Calculated properties

We ran r2SCAN+rVV10 on Se4WZr (Cmm2, #35) and found that its crystal density is 7.035 g/cc, its mean NN distance is 2.578 Å, its cell length a is 3.469 Å, its b-axis lattice constant is 13.21 Å, its cell parameter along the c axis is 6.088 Å and its ⟨d_NN⟩ (Zr site, 6-fold coordination) is 2.678 Å.
We ran r2SCAN meta-GGA on Al3As2Ga5N6 (Cm, #8) and found that its crystal density is 5.131 g/cc, its mean NN distance is 1.995 Å, its cell length a is 11.08 Å, its b-axis lattice constant is 3.353 Å, its cell parameter along the c axis is 11.77 Å and its β (conventional cell) is 100.8 deg.
When Hg2MgSSe2 (P3m1, #156) is calculated with r2SCAN meta-GGA, the crystal density is 7.772 g/cc, the mean NN distance is 2.759 Å, the cell length a is 3.947 Å, the cell parameter along the c axis is 9.745 Å and the ⟨d_NN⟩ (Hg site, 6-fold coordination) is 2.847 Å.
When Ga2Pd3SnSr3 (Cm, #8) is calculated with r2SCAN meta-GGA, the crystal density is 6.619 g/cc, the mean NN distance is 2.783 Å, the cell length a is 14.70 Å, the b-axis lattice constant is 8.838 Å, the cell parameter along the c axis is 7.535 Å and the β (conventional cell) is 120.5 deg.
When In4O8Si (C2/m, #12) is calculated with r2SCAN meta-GGA, the crystal density is 6.038 g/cc, the mean NN distance is 1.965 Å, the cell length a is 13.24 Å, the b-axis lattice constant is 3.191 Å, the cell parameter along the c axis is 10.10 Å and the β (conventional cell) is 127.5 deg.
When Al2CoCrPt2Ti2 (F222, #22) is calculated with GGA-PBEsol, the crystal density is 9.924 g/cc, the mean NN distance is 2.554 Å, the cell length a is 8.421 Å, the b-axis lattice constant is 8.509 Å and the cell parameter along the c axis is 12.16 Å.
When Cd6S5Se (R3m, #160) is calculated with r2SCAN meta-GGA, the crystal density is 4.851 g/cc, the mean NN distance is 2.558 Å, the cell length a is 4.194 Å, the cell parameter along the c axis is 61.59 Å and the ⟨d_NN⟩ (Cd site, 4-fold coordination) is 2.568 Å.
When Fe5Ge3 (I4/mcm) is calculated with r2SCAN meta-GGA, the crystal density is 8.044 g/cc, the mean NN distance is 2.421 Å, the cell length a is 9.225 Å, the cell parameter along the c axis is 4.824 Å and the mean first-shell distance ⟨R⟩ for the Fe site is 2.629 Å.
When Fe7O12Sr (Im-3, #204) is calculated with GGA-PBEsol, the crystal density is 6.119 g/cc, the mean NN distance is 1.907 Å, the cell length a is 7.139 Å and the mean first-shell distance ⟨R⟩ for the Fe site is 1.890 Å.
We ran GGA-PBEsol on BrI6Rb (R-3m, #166) and found that its crystal density is 4.190 g/cc, its mean NN distance is 2.922 Å, its cell length a is 11.75 Å, its cell parameter along the c axis is 9.218 Å and its ⟨d_NN⟩ (Rb site, 6-fold coordination) is 3.576 Å.
We ran r2SCAN meta-GGA on Cl5Hg2K (Immm, #71) and found that its crystal density is 4.995 g/cc, its b-axis lattice constant is 7.045 Å and its mean first-shell distance ⟨R⟩ for the Cl site is 2.801 Å.
When Pb3Se2Te3Zn2 (Immm, #71) is calculated with r2SCAN meta-GGA, the crystal density is 7.523 g/cc, the mean NN distance is 2.860 Å, the cell length a is 4.114 Å, the b-axis lattice constant is 6.404 Å, the cell parameter along the c axis is 21.67 Å and the ⟨d_NN⟩ (Zn site, 6-fold coordination) is 2.892 Å.
When GeO6TaY (P-31m, #162) is calculated with HSE06 hybrid DFT, the crystal density is 6.614 g/cc, the mean NN distance is 1.971 Å, the cell length a is 5.105 Å and the cell parameter along the c axis is 9.754 Å.
When MgO8V3 (C2/m, #12) is calculated with r2SCAN meta-GGA, the crystal density is 3.554 g/cc, the mean NN distance is 1.754 Å, the cell length a is 8.337 Å, the b-axis lattice constant is 5.562 Å, the cell parameter along the c axis is 6.152 Å and the β (conventional cell) is 91.57 deg. In the lab, MgO8V3 (orthorhombic) shows a density of 3.39 g/cm³ (observed).
We ran r2SCAN meta-GGA on AlMo5Si4 (P4/mmm, #123) and found that its crystal density is 7.231 g/cc, its mean NN distance is 2.624 Å, its cell length a is 2.991 Å, its cell parameter along the c axis is 15.89 Å and its mean first-shell distance ⟨R⟩ for the Si site is 2.736 Å.
When C3W4 (R-3m, #166) is calculated with r2SCAN meta-GGA, the crystal density is 16.14 g/cc, the mean NN distance is 2.135 Å, the cell length a is 3.071 Å, the cell parameter along the c axis is 29.14 Å and the mean first-shell distance ⟨R⟩ for the W site is 2.160 Å.